DFT results

DFT-PBEsol run on orthorhombic TiMo5PtAl intermetallic in Pmm2 finished: volume = 15 A^3/atom
vdW-DF-C09 run on tetragonal tin titanium oxide Sn2TiO4 in P42/mbc finished: ΔHf = -2.2 eV/atom
DFT (LDA) run on trigonal lead hafnium tin oxide Pb3Hf2SnO9 in P3m1 finished: computed widest band gap in the vicinity of the Fermi level = 2.966 eV, computed HOMO-LUMO gap = 2.966 eV
HSE12s run on monoclinic Hf2RuAu6 intermetallic in C2/m, (100) surface, film 12.0 angstroms in thickness finished: computed electronic band gap = 0.0 eV
DFT-HSE06 run on tetragonal radium strontium fluoride RaSr2F6(100) surface in I4/mmm, film 8.4 angstroms in thickness finished: CBM depth below vacuum = 0.8 eV
SevenNet-l3i5 (machine-learned potential) run on tetragonal silver gold indium antimonide AgAu2InSb2 in P-4m2, Vac_{Sb}^0 center (site 2 of 2), 24-atom cell, μi = μi(pure element) finished: defect formation enthalpy ΔHf = 0.7 eV
DFT-PBEsol run on W2TiSi2C5 in R3m, neutral Si vacancy (site 2 of 2), 40-atom cell finished: DOS within ~0.4 eV of EF = 0.359 states/eV per atom
r²SCAN+D3(BJ) run on beta-GaS in P63/mmc, Ca_{Ga} center, sublattice concentration 1/16 finished: a-axis length = 3.618 Å, unit cell dimension c = 15.58 Å, average distance from the impurity site to the 4 nearest atoms = 2.655 Å, atomic volume change ΔΩ/Ω0 = 2.570 %
mBJ run on trigonal NbTaZnSr3O9 in P3m1 (remark: doubtful) finished: direction-averaged hole mass mh (harmonic mean) = 0.970 m_0
PET-OMat-S (machine-learned potential) run on orthorhombic copper mercury aluminum selenide CuHg2AlSe4 in Pmn21 finished: bulk modulus K = 50 GPa
r²SCAN+D3(BJ)-ATM run on monoclinic tungsten indium oxide WInO4 in P21/c finished: DOS within ~0.4 eV of EF = 0.391 states/eV per atom
DFT-r2SCAN run on monoclinic scandium sulfide Sc6S5 in C2/m finished: volume = 19 A^3/atom